Simulation summary

Calculations on gaseous MoCp(CO)2(NO) (name: dicarbonyl(cyclopentadienyl)(nitrosyl)molybdenum) with binary-encounter-Bethe (BEB) theory on Hartree-Fock orbitals with an ωB97M-V threshold (remark: not checked against measurements; its ionization threshold is unsure) yield an electron-impact ionization rate coefficient (Maxwellian electrons, kT = 2 eV) of 1e-15 m³/s and an electron-impact ionization rate coefficient (Maxwellian electrons, kT = 3 eV) of 6e-15 m³/s.
Calculations on gaseous InCl2(OtBu) (name: (tert-butoxo)dichloroindium) with binary-encounter-Bethe (BEB) theory on G0W0 levels//ωB97X-D3(BJ) (remark: not checked against measurements) yield an electron-impact ionization rate coefficient (Maxwellian electrons, kT = 2 eV) of 3.8e-16 m³/s, an electron-impact ionization rate coefficient (Maxwellian electrons, kT = 3 eV) of 3.8e-15 m³/s, an electron-impact ionization rate coefficient (Maxwellian electrons, kT = 5 eV) of 2.8e-14 m³/s and an electron-impact ionization rate coefficient (Maxwellian electrons, kT = 10 eV) of 1.6e-13 m³/s.